As on O's site in monoclinic ZrO2 [P21/c] (on the O site with 4 Zr neighbours at a mean 2.21 Å, net spin 0 μB at charge +5 and 1 μB at charge +4, in a metastable form at charge +5) was studied in DD-r2SCAN + one-dimensional multiphonon theory with HSE06 coupling (remark: it has rearranged away from the named sites; one charge is never the lowest (negative U); an unsure charge correction; the carrier changes its orbital on the way; the host also self-traps holes; the repulsion is overstated; such values missed their lab check badly, and real capture can be far faster), where its σ$_{p}$ (direct multiphonon, 300 K, q = +4) equals 2.3e-23 cm². Within HSE06, interstitial H (charge 0; as H on metal; nearest metals Zn at 1.6 Å, Ga at 3.5 Å, Ga at 4.1 Å, Ga at 4.2 Å and In at 4.4 Å) in low-density amorphous InGaZnO$_{4}$ (4.75 g/cm³) (remark: not checked against measurements; a learned potential made the glass) is found to have an energy of this form relative to the mean of the charge states either side, positive when it is never stable, counting only the hydride at -1 of 1.96 eV. The band of the Mo-O stretch of OH bonded to Mo (one mode per cell) at the reacting site after the step O-MoO2Cl* + H2O → O-MoO2(OH)* + HCl (earlier: MoO2Cl2 binds at O-H and loses Cl as HCl) on hydroxylated monoclinic HfO$_{2}$(-111) slab carrying 2.3 bridging and 2.3 terminal OH groups per square nanometer (lateral cell size 1.3 nm²) was studied in PBEsol (remark: such values missed their lab check in r2SCAN+rVV10; the product may have lower forms), where its harmonic frequency ω equals 713 cm^-1. Within r2SCAN, a gold substitutional on indium (Au$_{\mathrm{In}}$) in bixbyite In$_{2}$O$_{3}$ (In site type: 6 × O at mean 2.18 Å, spin polarization 1 μB at q = +1 and 0 μB at q = 0, metastable minimum used for q = 0) (remark: one charge is never the lowest (negative U)) is found to have a mass-weighted atomic displacement between the relaxed +1 and 0 charge states of 2.79 amu^½ Å and a maximum atomic displacement between charge states +1 and 0 of 0.34 angstrom. Within r2SCAN+rVV10, ZB Al$_{0.75}$Sc$_{0.25}$N:Be,O (8.33% of cations replaced by Be, 8.33% of anions by O) (fully relaxed, single Al$_{32}$Sc$_{12}$Be$_{4}$N$_{44}$O$_{4}$ SQS) (remark: not checked against measurements) is found to have an E − E$_{wz}$ of 97.6 meV per formula unit. Within HSE06, m-HfO$_{2}$ (space group P21/c) with substitutional V at 12.5% of cation sites and N at 6.25% of anion sites (fully relaxed, single Hf$_{28}$V$_{4}$O$_{60}$N$_{4}$ SQS) is found to have a one third of the trace of the static dielectric tensor at fixed strain of 18.9, a smallest principal static relative permittivity, strain-clamped of 16.8, a middle eigenvalue of the static dielectric tensor at fixed strain of 19.5 and a largest principal low-frequency dielectric constant, clamped (fixed strain) of 20.6. SiH3Cl adsorbed on Si-terminated NbSi2(10-12) precovered with 16.3 F per nm² (1.53 nm² cell) was studied in r2SCAN+rVV10//rev-vdW-DF2 (remark: the same calculation in rev-vdW-DF2 missed its lab check on clean surfaces; the surface itself rearranges; an adsorbed state may be short-lived; it may split as it lands; the layer has a lower arrangement that the search missed; may include a further rebuilding of the surface; it binds differently on the clean surface), where its coverage-induced change in adsorption energy from the clean surface (positive if weaker) equals 0.71 eV. An ordered monolayer of the thiol C10H5F17S (R-SH → RS* + ½ H2, R = 1H,1H,2H,2H-perfluorodecyl) on Ta-terminated (0001) face of θ-TaN (packing density 3.36 molecules/nm², 1 per supercell) was studied in BEEF-vdW on rev-vdW-DF2 geometries (remark: this kind of calculation missed its lab check; such changes were mostly too negative), where its work-function modification Δϕ due to the coating equals -0.47 eV. Within rev-vdW-DF2//r2SCAN+rVV10, the reaction O-H* + BF3 → O-BF2* + HF (first ligand exchange) on α-cristobalite SiO$_{2}$(101) surface with 4.9 single silanol groups/nm² (periodic cell with a 1.63 nm² cross section) (remark: not checked against measurements) is found to have a ΔE$_{ads}$ of the pre-reaction complex (negative when bound) of -0.58 eV, an E$_{rxn}$ (non-interacting reactants to non-interacting products) of 0.01 eV, an energy of the adsorbed products relative to the separated reactants, prior to desorption of -0.52 eV and a desorption energy of the gas-phase product of 0.53 eV. α-PbO$_{2}$-type TiO$_{2}$ co-doped with 1 Ga on Ti sites and 1 Cl on O sites in 16 formula units (most stable configuration found, fully relaxed cell) was studied in HSE06 on r2SCAN+rVV10 geometries (remark: the same calculation in r2SCAN+rVV10 missed its lab check; the rutile cell can't hold a distortion that may lower it; these methods wrongly put other TiO2 phases below rutile; the α-PbO2-type cell's phonons weren't tested), where its E − E$_{rutile}$ equals 17.0 meV per formula unit. Within r2SCAN+rVV10, the reaction C2H5* → H* + C2H4(g) (β-hydride elimination; the group's β H atom goes to a surface N atom that is three or more bonds from its site) at two bonded surface atoms (In-C2H5 and N-H) on InN (10-10) surface, otherwise clean (1.61 nm² slab cell) (remark: not checked against measurements) is found to have an E$_{rxn}$ to fully separated products of 0.61 eV, a reaction energy with products still adsorbed of 0.09 eV and a desorption energy of the gaseous product of 0.53 eV. Within r2SCAN on HSE06 geometries, a manganese substitutional on germanium (Mn$_{\mathrm{Ge}}$) in rutile GeO$_{2}$ (charge -1, spin 2, about D2h symmetry, nucleus: Ge with 6 O at 1.85 to 1.93 Å, 2.86 Å from the atom with the most spin, mean of 2 alike) is found to have a C$_{Q}$(⁷³Ge) of -21.1 MHz and a local spin population from Voronoi analysis of 0.006 electrons. Within rev-vdW-DF2, CH$_{2}$OH* on CO-precovered Ru(0001), 5.9 CO nm⁻² (simulation cell of 1.02 nm² in the surface plane) is found to have a shortest C–Ru bond length between adsorbate and surface of 2.17 angstrom, a shortest H–Ru bond length between adsorbate and surface of 1.94 angstrom, a shortest O–Ru bond length between adsorbate and surface of 2.27 angstrom, a maximum C–H bond distance in the adsorbate of 1.16 angstrom, a r(C–O) within the adsorbate of 1.45 angstrom and a r(O–H) within the adsorbate of 0.99 angstrom. Within rev-vdW-DF2, gaseous Er(iPr-guan)3 (from the crystalline phase in P-1 with Z$_{prim}$ = 2) is found to have a lowest harmonic frequency ω$_{min}$ of 32 cm^-1. N penetration into Rh(100) (adsorbed nitrogen at 5.2 atoms per nm² (3 per cell), only the most loosely bound atom below the surface, moving from its most favorable site at most 2.15 Å deep to the most favorable one between 2.15 and 4.3 Å deep) was studied in RPBE + harmonic transition-state theory on rescaled rev-vdW-DF2 geometries and vibrations (remark: not checked against measurements), where its log₁₀(k/s⁻¹) at 200 °C equals -6.1, its log₁₀(k/s⁻¹) at 300 °C equals -2.8 and its log₁₀(k/s⁻¹) at 400 °C equals -0.4. substitutional Ni on Ti sites at the (113) twin boundary of C54-TiSi$_{2}$ (1 solute atom per 0.72 nm², axes chosen with a < b < c) was studied in r2SCAN (remark: not checked against measurements), where its lowest segregation energy, referenced to a substitutional site in bulk TiSi$_{2}$ (negative values favour segregation) equals -1.89 eV. Within RPBE//rev-vdW-DF2, the reaction Ru(acac)3* → Ru(CH3C(O)CC(CH3)O)(acac)2* + H* on Al-terminated RuAl(100) precovered with 11.2 H per nm² (1.61 nm² cell, acac: acetylacetonate) (remark: the barrier may be far too high, as the path may not begin at the reactant's lowest pose; any barrier to entering the layer is left out) is found to have an E$_{a}$,app (from the gas-phase reactant) of 1.47 eV. the gas-phase addition RuO4 + SiCl(CH3)3 → RuO3(Si(CH3)3(O))Cl was studied in ωB97X-D3(BJ) (remark: a species has a lower, rearranged form; a ground state's spin is unsure), where its Si···Cl distance for the cleaved bond in the product equals 3.33 angstrom, its Mayer's bond order for the ruptured silicon-chlorine bond in the reaction product equals 0.00, its r_Ru–Cl (new bond, product geometry) equals 2.33 angstrom, its Mayer bond order of the new Ru-Cl bond in the product equals 0.94, its r_Si–O (new bond, product geometry) equals 1.68 angstrom and its Mayer bond order of the new Si-O bond in the product equals 0.92. Within HSE06 at r2SCAN's lattice, a lithium–hydrogen defect pair (Li$_{\mathrm{Al}}$–H$_{\mathrm{i}}$) in wurtzite AlN [P6$_{3}$mc, hexagonal] (charge state -1, C_3v symmetry) is found to have a length of the defect's H-N bond of 1.011 angstrom, a H...N separation between the hydrogen of the defect and the closest acceptor it points towards of 2.567 angstrom and a length of the defect's Li-H bond of 1.757 angstrom. An ordered monolayer of the thiol C11H24OS (R-SH → RS* + H*, R = 11-hydroxyundecyl, H* on a surface anion) on bare wurtzite ZnO(10-10) (4.47 molecules per nm², 3 per cell) was studied in rev-vdW-DF2, where its total number of gauche linkages in the tails equals 0 per cell, its mean number of surface anchoring bonds equals 1.33 per molecule and its mean S_ads–Zn_surf bond length equals 2.33 angstrom. Within r2SCAN, an In atom (bonded to 5 O; to 6 O without the defect; 2.81 Å from the defect) at an O vacancy holding two H (charge 0; as two H on metals; the missing O was bonded to 2 In, 1 Ga and 1 Zn; nearest metals Zn at 1.7 Å, Ga at 2.0 Å, In at 2.8 Å, In at 2.8 Å and In at 3.2 Å) in amorphous In-Ga-Zn oxide (In:Ga:Zn = 3:2:1) (remark: not checked against measurements; a learned potential made the glass; includes a lasting rearrangement of the glass; with the core hole its sign may differ) is found to have an In 1s BE shift (initial state only) vs. mean In BE of the defect-free film of 0.53 eV and a change in the atom's initial-state In 1s binding energy on introducing the defect of 0.15 eV. The band of the rock of AsH2 bonded to Ge (one mode per cell) at the reacting site after the step AsH3(g) → AsH2* + H* (at the two atoms of one dimer (bare Ge and bare Ge)) on clean Si(001)-2×1, with its top two layers of Ge (2.4 nm² cell) was studied in rev-vdW-DF2 (remark: the product may have lower forms), where its harmonic frequency ω equals 589 cm^-1. near-surface diffusion of O away from the bulk in Co/Si-terminated CoSi(100) (surface coverage of 10.3 O atoms per nm², 8 per supercell, most weakly adsorbed atom going from its most favorable site no deeper than 2.15 Å to its most favorable surface site, the rest left on the surface) was studied in RPBE + harmonic transition-state theory on rescaled rev-vdW-DF2 geometries and vibrations (remark: not checked against measurements; the highest saddle may be that of a move along the surface; the saddle leads to a state with another adatom moved), where its log₁₀(k/s⁻¹) at 200 °C equals 10.6, its log₁₀(k/s⁻¹) at 300 °C equals 11.1 and its log₁₀(k/s⁻¹) at 400 °C equals 11.4. an Ir atom dissolved interstitially in amorphous Al$_{2}$SiO$_{5}$ (average of the lowest-energy sites of the cells) was studied in HSE06 on r2SCAN geometries (remark: not checked against measurements; a learned potential made the glass), where its E(2+/3+) - E$_{VBM}$ equals 1.56 eV, its E(+/2+) - E$_{VBM}$ equals 1.97 eV, its E(0/+) - E$_{VBM}$ equals 3.12 eV and its E(-/0) - E$_{VBM}$ equals 3.80 eV.